Compound	Symmetry	Case	Method	Mean distance to the closest neighbouring atom [angstrom]	Film thickness (nucleus to nucleus) [angstrom]	Minimum nearest-neighbour distance [angstrom]
Zr$_{2}$Ti$_{3}$Ni$_{2}$(010)	C2/m	thickness t = 9.7 Å	r2SCAN	2.481	8.289	2.294